Simulation summary

According to r2SCAN, C14 Ni3SiTa2 has an energy width of the hyperbolic regime of 0.00 eV, a C*ab of 2, a L* value of 78, a CIELAB a* of 1, a CIE b* of 2 and a minimum plasma frequency over polarization directions of 2.82 eV.
At the r2SCAN level, Mn6Si2B (P-62m) shows an energy width of the hyperbolic regime of 0.00 eV, a C*ab of 6, a L* value of 76.7, a CIELAB a* of 1, a CIE b* of 6 and a minimum plasma frequency over polarization directions of 3.06 eV.
According to r2SCAN+D4, BiSb2Te3 (P-3m1) has an energy width of the hyperbolic regime of 0.00 eV, a C*ab of 3, a L* value of 87, a CIELAB a* of 0.00, a CIE b* of -3 and a solar absorptance of a flat surface of 35 %.
According to r2SCAN, Fe8Ga (No. 139) has an energy width of the hyperbolic regime of 0.00 eV, a C*ab of 6, a L* value of 79.2, a CIELAB a* of -3, a CIE b* of 5 and a minimum plasma frequency over polarization directions of 5.32 eV.